r²SCAN predicts that NdMgNi4H4 [Pmn21, No. 31] (remark: 4f moments left out) has a maximum on-site magnetic moment of 0.35 Bohr magnetons, a μ_0M of 0.00 T, a magnitude of the spin polarisation of the Fermi-level density of states of 0.00 % and a FM stabilisation energy against the most favourable competing order of -8 meV per magnetic atom.

an optimally tuned hybrid (PBE-based, with a spin-orbit correction) predicts that defect chalcopyrite cadmium gallium telluride has a calculated energy difference ΔE_g between the smallest direct and fundamental band gaps using the optimally tuned (OT) hybrid of 0.00 eV.

r²SCAN gives the (210) ZrCoGe surface [Pnma, No. 62] an E_surf of 1.88 J/m².

r²SCAN predicts that the (01-18) Nb2VC2 surface [R-3m, No. 166] has a WF of 3.73 eV.